Simulation summary

Calculations on bcc Mo symmetric tilt Σ9 (221)/[1$\bar{1}$0] GB with Ge solute (most stable interstitial site, one solute atom per 0.89 nm²) with r²SCAN (remark: this method missed its lab check) yield a segregation energy from substitutional solution in bulk molybdenum (negative when the solute is bound) of -0.87 eV.